When the band of the antisymmetric Hf-O stretch of O bonded to three Hf (mixed with the bend of OH bonded to three Hf; skeletal bend at Hf bonded to six O; the highest in wavenumber of 3 such; one mode per cell) at the reacting site after the step O-H* + HfCl4 → O-HfCl3* + HCl on hydroxylated (001) surface of monoclinic HfO2 with 7.6 bridging OH groups per nm² (1.1 nm² cell) is calculated with rev-vdW-DF2 (remark: such values missed their lab check in r2SCAN+rVV10; the product may have lower forms), the harmonic normal-mode frequency is 615 cm⁻¹.
When the band of the bend of CH bonded to two C (mixed with the C-C stretch of CH bonded to two C; the 2nd highest in wavenumber of 6 such; one mode per cell) at the reacting site after the step O-H* + SiPh(OMe)3 → O-SiPh(OMe)2* + MeOH on amorphous SiO2 with 4.1 OH per nm² (1.5 nm² cell) is calculated with rev-vdW-DF2 (remark: such values missed their lab check in r2SCAN+rVV10; one small patch, and a learned potential made the glass; the product may have lower forms), the harmonic normal-mode frequency is 1421 cm⁻¹.
We ran RPBE at r²SCAN's lattice on a complex of a missing Hf atom and P substituting for Si in zircon-type hafnium(IV) silicate (charge -1, C1 symmetry, local vibrational mode: the 2nd highest of 2 found about its light atoms, in a phonon gap) (remark: its lab check passed, but had no case like this; further local modes may be missing; may lie within the host's longitudinal optical band) and found that its mode frequency (harmonic) is 700 cm⁻¹.
We ran PBEsol at r²SCAN's lattice on a vacancy of Si next to interstitial H in diamond cubic Si (Fd-3m) (charge +1, C3v symmetry, local vibrational mode: the highest of 2, mainly a stretch of Si-H) and found that its harmonic frequency calculated in the 64-atom host supercell with one k-point is 2017 cm⁻¹.
We ran rev-vdW-DF2 on the band of the skeletal bend at Mo bonded to Cl and three O (the higher in wavenumber of 2 such; one mode per cell) at the reacting site after the step O-H* + MoO2Cl2 → O-MoO2Cl* + HCl on Ge(100)-(2×1) surface made up of H–Ge–Ge–OH dimers with all OH groups on one side of the row (1.3 nm² cell) (remark: the product may have lower forms) and found that its harmonic normal-mode frequency is 352 cm⁻¹.
We ran r²SCAN+rVV10 on the band of the antisymmetric N-H stretch of NH2 bonded to Al and Hf (one mode per cell) at the reacting site after the step N-H* + HfCl4 → N-HfCl3* + HCl on AlN(10-10) fully covered with Al–NH2 and N–H groups (one adsorbate per top-layer Al or N) (0.9 nm² cell) (remark: noisy force constants; the product may have lower forms) and found that its harmonic normal-mode frequency is 3477 cm⁻¹, its anharmonic wavenumber estimated from a Morse potential is 3317 cm⁻¹ and its harmonic wavenumber with deuterium substituted for hydrogen is 2557 cm⁻¹.
We ran GGA-PBEsol on the band of the antisymmetric N-H stretch of weakly hydrogen-bonded NH2 bonded to Si (2 modes per cell) at the reacting site after the step N-MoF5* + N2H4 → N-MoF4(NHNH2)* + HF (earlier: MoF6 binds at N-H and loses F as HF; one surface proton had also moved) on β-Si3N4(0001) with 6.0 NH2 and 6.0 NH per nm² (1.5 nm² cell) (remark: such values missed their lab check in r2SCAN+rVV10; the product may have lower forms) and found that its mean harmonic wavenumber weighted by IR intensity is 3512 cm⁻¹.
We ran HSE06 at r²SCAN's lattice on a complex of vanadium substituting for Si and a Si antisite on the C site in 4H-carborundum (4H polytype, charge +2, Cs symmetry, local vibrational mode: the 3rd highest of 5, mostly of atoms other than the defect's Si, in a phonon gap) (remark: its lab check passed, but had no case like this) and found that its mode frequency (harmonic) is 697 cm⁻¹.
We ran ωB97X-D3(BJ) on gaseous YCl2Br⁺ (doublet, cation of: bromodichloroyttrium) and found that its harm. freq. (mode 1/6, ascending) is 46 cm⁻¹, its harm. freq. (mode 2/6, ascending) is 67 cm⁻¹, its harm. freq. (mode 3/6, ascending) is 165 cm⁻¹, its harm. freq. (mode 4/6, ascending) is 211 cm⁻¹, its harm. freq. (mode 5/6, ascending) is 355 cm⁻¹ and its harm. freq. (mode 6/6, ascending) is 435 cm⁻¹.
When gaseous AlH2F⁻ (doublet, anion of: fluorodihydridoaluminium) is calculated with ωB97X-D3(BJ), the harm. freq. (mode 1/6, ascending) is 554 cm⁻¹, the harm. freq. (mode 2/6, ascending) is 634 cm⁻¹, the harm. freq. (mode 3/6, ascending) is 666 cm⁻¹, the harm. freq. (mode 4/6, ascending) is 749 cm⁻¹, the harm. freq. (mode 5/6, ascending) is 1679 cm⁻¹ and the harm. freq. (mode 6/6, ascending) is 1690 cm⁻¹.
We ran r²SCAN+rVV10 on the band of the Hf-Cl stretch of Cl bonded to Hf (one mode per cell) at the reacting site after the step HfCl4 → HfCl3* + Cl* on bare Ru(0001) (1.0 nm² cell) (remark: such values missed their lab check in r2SCAN+rVV10; the product may have lower forms) and found that its harmonic normal-mode frequency is 372 cm⁻¹.
We ran rev-vdW-DF2 on the band of the bend of OH bonded to two Al and Hf (the lower in wavenumber of 2 such; 2 modes per cell) at the reacting site after the step O-HfCl3* + H2O → O-HfCl2(OH)* + HCl (earlier: HfCl4 binds at O-H and loses Cl as HCl) on hydroxyl-covered (0001) face of alpha-Al2O3 with 15.3 bridged OH groups/nm² (1.4 nm² cell) (remark: such values missed their lab check in r2SCAN+rVV10; the product may have lower forms; less sure, as it couples to atoms that were held) and found that its mean harmonic wavenumber weighted by IR intensity is 831 cm⁻¹.
We ran ωB97X-D3(BJ) on gaseous AsBr3 (name: arsenic tribromide) and found that its harm. freq. (mode 1/6, ascending) is 99 cm⁻¹, its harm. freq. (mode 2/6, ascending) is 99 cm⁻¹, its harm. freq. (mode 3/6, ascending) is 134 cm⁻¹, its harm. freq. (mode 4/6, ascending) is 310 cm⁻¹, its harm. freq. (mode 5/6, ascending) is 310 cm⁻¹ and its harm. freq. (mode 6/6, ascending) is 315 cm⁻¹.
We ran r²SCAN on N on O's site next to Si on In's site in bixbyite In2O3 (Ia-3) (charge +3, C1 symmetry, local vibrational mode: the 4th highest of 6, mostly of atoms other than the defect's N and Si) (remark: its lab check passed, but had no case like this) and found that its mode frequency (harmonic) is 681 cm⁻¹ and its harmonic LVM frequency (defect nitrogen as ¹⁵N instead of ¹⁴N) is 680 cm⁻¹.
When gaseous BBrI2 (name: bromodiiodoborane) is calculated with ωB97X-D3(BJ), the harm. freq. (mode 1/6, ascending) is 109 cm⁻¹, the harm. freq. (mode 2/6, ascending) is 124 cm⁻¹, the harm. freq. (mode 3/6, ascending) is 230 cm⁻¹, the harm. freq. (mode 4/6, ascending) is 343 cm⁻¹, the harm. freq. (mode 5/6, ascending) is 770 cm⁻¹ and the harm. freq. (mode 6/6, ascending) is 825 cm⁻¹.
We ran r²SCAN on Si substituting for Ga in hexagonal gallium mononitride (charge +1, C3v symmetry, local vibrational mode: the 4th highest of 5, 2-fold degenerate, in a phonon gap) (remark: its lab check passed, but had no case like this) and found that its mode frequency (harmonic) is 397 cm⁻¹ and its ω_harm (defect ²⁸Si → ³⁰Si) is 392 cm⁻¹.
We ran ωB97X-D3(BJ) on gaseous VBr2⁻ (quintet, anion of: vanadium dibromide) and found that its harm. freq. (mode 1/4, ascending) is 38 cm⁻¹, its harm. freq. (mode 2/4, ascending) is 63 cm⁻¹, its harm. freq. (mode 3/4, ascending) is 161 cm⁻¹ and its harm. freq. (mode 4/4, ascending) is 305 cm⁻¹.
When a complex of H in an interstitial position and Si substituting for As in zinc-blende gallium monoarsenide (F-43m) (charge 0, nearly C3v symmetry, local vibrational mode: the 3rd highest of 6, mainly a stretch of Ga-Si) is calculated with HSE06 at r²SCAN's lattice, the harmonic frequency calculated in the 64-atom host supercell with one k-point is 415 cm⁻¹.
We ran ωB97X-D3(BJ) on gaseous OsI2⁻ (quartet, anion of: osmium diiodide) and found that its harm. freq. (mode 1/4, ascending) is 45 cm⁻¹, its harm. freq. (mode 2/4, ascending) is 46 cm⁻¹, its harm. freq. (mode 3/4, ascending) is 161 cm⁻¹ and its harm. freq. (mode 4/4, ascending) is 219 cm⁻¹.
We ran ωB97X-D3(BJ) on gaseous LuBr2⁺ (singlet, cation of: lutetium dibromide) and found that its harm. freq. (mode 1/3, ascending) is 56 cm⁻¹, its harm. freq. (mode 2/3, ascending) is 277 cm⁻¹ and its harm. freq. (mode 3/3, ascending) is 299 cm⁻¹.
We ran r²SCAN+rVV10 on the band of the Si-H stretch of SiH3 bonded to Si (the lower in wavenumber of 2 such; one mode per cell) at the reacting site after the step Si2H6(g) → Si2H5* + H* (at the two atoms of one dimer (bare Si and bare Si)) on clean Si0.25Ge0.75(001)-2×1 (2.5 nm² cell) (remark: the product may have lower forms) and found that its harmonic normal-mode frequency is 1981 cm⁻¹, its anharmonic wavenumber estimated from a Morse potential is 1879 cm⁻¹ and its harmonic wavenumber with deuterium substituted for hydrogen is 1423 cm⁻¹.